Relaxed structures from a DFT study of the etch step (*Ge)GeF3 → *GeF + GeF2(g) (GeF2 leaving; once the site has reacted with 2 HF) on Ge(100)-(2×1), with one H on each dimer atom

They can include metastable forms, forms that only their symmetry keeps from distorting, and reference structures, such as a clean host or a free molecule. Many lattices were held, and may come from another functional. Learned potentials proposed many of the starting structures, and made any amorphous part.

A slab (3 F, 56 Ge and 25 H atoms), relaxed in r2SCAN+rVV10 with the first 32 atoms held:
84
Lattice="11.3135 0 0 0 11.3135 0 0 0 25" pbc="T T F"
H 3.677 0.849 6.007
H 9.331 0.846 6
H 4.808 1.98 6.007
H 10.467 1.982 6
H 0.846 3.674 6
H 6.505 3.677 6.007
H 1.982 4.811 6
H 7.637 4.808 6.007
H 3.674 6.503 6
H 9.334 6.505 6.007
H 4.811 7.639 6
H 10.465 7.637 6.007
H 0.849 9.334 6.007
H 6.503 9.331 6
H 1.98 10.465 6.007
H 7.639 10.467 6
Ge 2.828 0 6.937
Ge 8.485 0 6.937
Ge 0 2.828 6.937
Ge 5.657 2.828 6.937
Ge 2.828 5.657 6.937
Ge 8.485 5.657 6.937
Ge 0 8.485 6.937
Ge 5.657 8.485 6.937
Ge 1.414 1.414 8.352
Ge 7.071 1.414 8.352
Ge 4.243 4.243 8.352
Ge 9.899 4.243 8.352
Ge 1.414 7.071 8.352
Ge 7.071 7.071 8.352
Ge 4.243 9.899 8.352
Ge 9.899 9.899 8.352
Ge 0.013 5.64 9.742
Ge 5.669 0.003 9.784
Ge 11.293 0.019 9.761
Ge 2.83 2.843 9.769
Ge 8.511 2.793 9.761
Ge 5.631 5.68 9.762
Ge 2.854 8.457 9.76
Ge 8.463 8.498 9.766
Ge 7.093 4.261 11.082
Ge 9.916 7.067 11.097
Ge 1.426 9.902 11.085
Ge 4.276 1.469 11.173
Ge 1.389 4.226 11.204
Ge 7.048 9.881 11.245
Ge 9.89 1.397 11.265
Ge 4.239 7.064 11.267
Ge 8.523 5.625 12.46
Ge 0.005 8.494 12.46
Ge 2.844 11.304 12.461
Ge 5.749 2.907 12.566
Ge 0.013 2.826 12.691
Ge 2.736 5.67 12.666
Ge 5.645 8.483 12.734
Ge 8.455 11.279 12.706
Ge 1.446 1.282 13.985
Ge 4.122 4.111 13.98
Ge 9.865 4.297 14.017
Ge 7.226 7.028 13.951
Ge 1.318 7.166 14.037
Ge 9.955 9.801 14.014
Ge 4.147 9.967 14.041
Ge 7.026 1.461 14.065
H 6.515 5.924 14.778
Ge 5.116 0.518 15.293
Ge 3.279 2.215 15.28
Ge 10.798 6.169 15.302
Ge 9.033 7.937 15.299
Ge 2.279 9.023 15.313
Ge 0.49 10.764 15.274
Ge 8.479 2.867 15.422
F 4.743 7.298 15.815
Ge 4.54 5.559 15.904
H 9.417 1.947 16.232
H 7.643 3.703 16.406
H 2.919 2.657 16.712
F 2.984 5.552 16.703
H 11.18 5.786 16.745
H 8.608 8.329 16.729
H 0.109 11.194 16.709
H 5.475 0.16 16.751
H 2.606 8.676 16.775
F 5.617 5.112 17.185

A slab (3 F, 56 Ge and 25 H atoms), relaxed in r2SCAN+rVV10 with the first 32 atoms held:
84
Lattice="11.3135 0 0 0 11.3135 0 0 0 25" pbc="T T F"
H 3.677 0.849 6.007
H 9.331 0.846 6
H 4.808 1.98 6.007
H 10.467 1.982 6
H 0.846 3.674 6
H 6.505 3.677 6.007
H 1.982 4.811 6
H 7.637 4.808 6.007
H 3.674 6.503 6
H 9.334 6.505 6.007
H 4.811 7.639 6
H 10.465 7.637 6.007
H 0.849 9.334 6.007
H 6.503 9.331 6
H 1.98 10.465 6.007
H 7.639 10.467 6
Ge 2.828 0 6.937
Ge 8.485 0 6.937
Ge 0 2.828 6.937
Ge 5.657 2.828 6.937
Ge 2.828 5.657 6.937
Ge 8.485 5.657 6.937
Ge 0 8.485 6.937
Ge 5.657 8.485 6.937
Ge 1.414 1.414 8.352
Ge 7.071 1.414 8.352
Ge 4.243 4.243 8.352
Ge 9.899 4.243 8.352
Ge 1.414 7.071 8.352
Ge 7.071 7.071 8.352
Ge 4.243 9.899 8.352
Ge 9.899 9.899 8.352
Ge 0.022 5.638 9.75
Ge 11.29 0.019 9.763
Ge 2.825 2.848 9.77
Ge 8.51 2.796 9.762
Ge 5.631 5.677 9.765
Ge 2.854 8.454 9.761
Ge 8.464 8.499 9.765
Ge 5.671 11.311 9.769
Ge 4.266 1.447 11.148
Ge 7.088 4.256 11.088
Ge 9.908 7.057 11.095
Ge 1.417 9.892 11.083
Ge 1.414 4.241 11.236
Ge 7.05 9.894 11.237
Ge 9.889 1.402 11.267
Ge 4.252 7.076 11.271
Ge 5.728 2.876 12.54
Ge 8.498 5.644 12.467
Ge 11.304 8.488 12.458
Ge 2.833 11.298 12.453
Ge 0.003 2.84 12.695
Ge 2.772 5.701 12.719
Ge 5.658 8.501 12.723
Ge 8.45 11.285 12.708
Ge 1.412 1.262 13.97
Ge 4.073 4.003 13.963
Ge 9.836 4.301 14.016
Ge 7.182 7.03 13.958
Ge 9.926 9.783 14.009
Ge 4.139 9.956 14.029
Ge 7.005 1.457 14.065
Ge 1.295 7.168 14.054
H 6.418 5.979 14.748
Ge 5.107 0.489 15.298
Ge 3.242 2.149 15.288
Ge 10.755 6.176 15.304
Ge 8.983 7.938 15.303
Ge 2.261 9.037 15.301
Ge 0.455 10.754 15.259
Ge 8.434 2.888 15.424
F 4.912 4.78 15.472
F 4.753 7.468 15.935
H 9.364 1.985 16.264
H 7.591 3.754 16.376
H 2.883 2.673 16.696
H 11.153 5.788 16.747
H 8.59 8.344 16.737
H 0.088 11.197 16.694
H 5.467 0.125 16.755
H 2.563 8.721 16.778
Ge 4.628 6.097 17.094
F 6.372 6.006 17.389

A slab (1 F, 55 Ge and 25 H atoms), relaxed in r2SCAN+rVV10 with the first 32 atoms held:
81
Lattice="11.3135 0 0 0 11.3135 0 0 0 25" pbc="T T F"
H 3.677 0.848 6.007
H 9.331 0.846 6
H 4.808 1.98 6.007
H 10.467 1.982 6
H 0.846 3.674 6
H 6.505 3.677 6.007
H 1.982 4.811 6
H 7.637 4.808 6.007
H 3.674 6.503 6
H 9.334 6.505 6.007
H 4.811 7.639 6
H 10.465 7.637 6.007
H 0.848 9.334 6.007
H 6.503 9.331 6
H 1.98 10.465 6.007
H 7.639 10.467 6
Ge 2.828 0 6.937
Ge 8.485 0 6.937
Ge 0 2.828 6.937
Ge 5.657 2.828 6.937
Ge 2.828 5.657 6.937
Ge 8.485 5.657 6.937
Ge 0 8.485 6.937
Ge 5.657 8.485 6.937
Ge 1.414 1.414 8.352
Ge 7.071 1.414 8.352
Ge 4.243 4.243 8.352
Ge 9.899 4.243 8.352
Ge 1.414 7.071 8.352
Ge 7.071 7.071 8.352
Ge 4.243 9.899 8.352
Ge 9.899 9.899 8.352
Ge 5.671 0.002 9.769
Ge 11.29 0.021 9.762
Ge 2.822 2.847 9.769
Ge 8.51 2.8 9.766
Ge 0.009 5.64 9.76
Ge 5.634 5.676 9.765
Ge 2.857 8.453 9.76
Ge 8.466 8.497 9.766
Ge 7.078 4.246 11.097
Ge 9.881 7.048 11.122
Ge 1.416 9.889 11.079
Ge 4.268 1.451 11.151
Ge 1.409 4.239 11.232
Ge 7.065 9.905 11.228
Ge 9.897 1.408 11.267
Ge 4.251 7.069 11.268
Ge 2.83 11.301 12.45
Ge 8.463 5.626 12.511
Ge 11.31 8.484 12.454
Ge 5.714 2.879 12.553
Ge 0.012 2.832 12.708
Ge 2.785 5.668 12.705
Ge 5.674 8.51 12.697
Ge 8.471 11.29 12.71
Ge 1.448 1.274 13.996
Ge 4.118 4.051 14.018
Ge 9.841 4.294 14.034
Ge 7.182 7.073 13.995
Ge 1.316 7.151 14.02
Ge 9.976 9.809 14.011
Ge 4.158 9.964 14.006
Ge 7.015 1.456 14.058
H 6.343 6.199 14.933
Ge 5.118 0.491 15.295
Ge 3.277 2.176 15.307
Ge 10.781 6.18 15.292
Ge 9.033 7.967 15.282
Ge 2.3 9 15.279
Ge 0.512 10.749 15.277
Ge 8.413 2.9 15.437
F 4.882 4.928 15.371
H 9.307 2.031 16.348
H 7.529 3.784 16.337
H 5.483 0.097 16.746
H 2.907 2.629 16.735
H 11.174 5.814 16.742
H 8.64 8.354 16.725
H 2.682 8.62 16.727
H 0.137 11.155 16.721

A slab (1 F, 55 Ge and 25 H atoms), relaxed in r2SCAN+rVV10 with the first 32 atoms held:
81
Lattice="11.3135 0 0 0 11.3135 0 0 0 25" pbc="T T F"
H 3.677 0.848 6.007
H 9.331 0.846 6
H 4.808 1.98 6.007
H 10.467 1.982 6
H 0.846 3.674 6
H 6.505 3.677 6.007
H 1.982 4.811 6
H 7.637 4.808 6.007
H 3.674 6.503 6
H 9.334 6.505 6.007
H 4.811 7.639 6
H 10.465 7.637 6.007
H 0.848 9.334 6.007
H 6.503 9.331 6
H 1.98 10.465 6.007
H 7.639 10.467 6
Ge 2.828 0 6.937
Ge 8.485 0 6.937
Ge 0 2.828 6.937
Ge 5.657 2.828 6.937
Ge 2.828 5.657 6.937
Ge 8.485 5.657 6.937
Ge 0 8.485 6.937
Ge 5.657 8.485 6.937
Ge 1.414 1.414 8.352
Ge 7.071 1.414 8.352
Ge 4.243 4.243 8.352
Ge 9.899 4.243 8.352
Ge 1.414 7.071 8.352
Ge 7.071 7.071 8.352
Ge 4.243 9.899 8.352
Ge 9.899 9.899 8.352
Ge 5.671 0.001 9.769
Ge 11.29 0.022 9.76
Ge 2.823 2.846 9.767
Ge 8.509 2.802 9.765
Ge 0.007 5.64 9.756
Ge 5.634 5.677 9.763
Ge 2.857 8.454 9.759
Ge 8.465 8.496 9.765
Ge 4.272 1.454 11.149
Ge 7.08 4.251 11.096
Ge 9.882 7.048 11.119
Ge 1.419 9.892 11.075
Ge 1.403 4.236 11.222
Ge 7.064 9.903 11.228
Ge 9.894 1.408 11.264
Ge 4.252 7.069 11.266
Ge -0.001 8.484 12.446
Ge 2.834 11.301 12.444
Ge 8.466 5.628 12.51
Ge 5.715 2.885 12.551
Ge 0.013 2.831 12.701
Ge 2.775 5.666 12.687
Ge 5.676 8.505 12.701
Ge 8.466 11.291 12.706
Ge 1.45 1.273 13.987
Ge 4.101 4.055 13.999
Ge 9.849 4.296 14.027
Ge 7.184 7.066 13.999
Ge 1.319 7.153 14.011
Ge 9.973 9.807 14.001
Ge 4.162 9.966 14.001
Ge 7.015 1.459 14.054
H 6.347 6.183 14.931
Ge 5.119 0.495 15.289
Ge 3.277 2.178 15.297
F 4.839 4.961 15.347
Ge 10.786 6.184 15.286
Ge 9.036 7.967 15.279
Ge 2.301 9.004 15.269
Ge 0.508 10.748 15.266
Ge 8.426 2.895 15.425
H 9.324 2.018 16.326
H 7.549 3.774 16.338
H 5.482 0.105 16.74
H 2.905 2.636 16.723
H 11.183 5.816 16.734
H 8.65 8.36 16.722
H 2.68 8.62 16.716
H 0.138 11.159 16.71

A slab (1 F, 55 Ge and 25 H atoms), relaxed in r2SCAN+rVV10 with the first 32 atoms held:
81
Lattice="11.3135 0 0 0 11.3135 0 0 0 25" pbc="T T F"
H 3.677 0.849 6.007
H 9.331 0.846 6
H 4.808 1.98 6.007
H 10.467 1.982 6
H 0.846 3.674 6
H 6.505 3.677 6.007
H 1.982 4.811 6
H 7.637 4.808 6.007
H 3.674 6.503 6
H 9.334 6.505 6.007
H 4.811 7.639 6
H 10.465 7.637 6.007
H 0.849 9.334 6.007
H 6.503 9.331 6
H 1.98 10.465 6.007
H 7.639 10.467 6
Ge 2.828 0 6.937
Ge 8.485 0 6.937
Ge 0 2.828 6.937
Ge 5.657 2.828 6.937
Ge 2.828 5.657 6.937
Ge 8.485 5.657 6.937
Ge 0 8.485 6.937
Ge 5.657 8.485 6.937
Ge 1.414 1.414 8.352
Ge 7.071 1.414 8.352
Ge 4.243 4.243 8.352
Ge 9.899 4.243 8.352
Ge 1.414 7.071 8.352
Ge 7.071 7.071 8.352
Ge 4.243 9.899 8.352
Ge 9.899 9.899 8.352
Ge 5.671 0.002 9.769
Ge 11.291 0.021 9.759
Ge 2.825 2.845 9.767
Ge 8.511 2.799 9.764
Ge 0.01 5.638 9.755
Ge 5.634 5.677 9.762
Ge 2.857 8.454 9.758
Ge 8.467 8.495 9.764
Ge 7.081 4.249 11.091
Ge 9.886 7.047 11.117
Ge 1.42 9.893 11.076
Ge 4.272 1.454 11.151
Ge 1.407 4.236 11.222
Ge 7.067 9.903 11.225
Ge 9.898 1.407 11.264
Ge 4.253 7.07 11.265
Ge 0.002 8.482 12.446
Ge 2.834 11.301 12.447
Ge 5.718 2.886 12.55
Ge 8.47 5.624 12.503
Ge 0.017 2.829 12.7
Ge 2.779 5.667 12.688
Ge 5.679 8.506 12.696
Ge 8.471 11.288 12.705
Ge 1.453 1.273 13.991
Ge 7.018 1.456 14.049
Ge 4.108 4.057 14.003
Ge 9.851 4.292 14.025
Ge 7.188 7.065 13.988
Ge 1.32 7.151 14.012
Ge 9.977 9.806 14.001
Ge 4.162 9.962 14
H 6.35 6.182 14.918
Ge 5.121 0.493 15.285
Ge 3.282 2.179 15.298
Ge 10.787 6.18 15.284
Ge 9.037 7.964 15.276
Ge 2.302 9 15.27
Ge 0.512 10.747 15.269
Ge 8.425 2.895 15.422
F 4.844 4.963 15.353
H 9.316 2.027 16.337
H 7.538 3.781 16.318
H 5.487 0.105 16.736
H 2.912 2.633 16.725
H 11.181 5.811 16.732
H 8.647 8.354 16.719
H 2.683 8.618 16.718
H 0.139 11.153 16.713
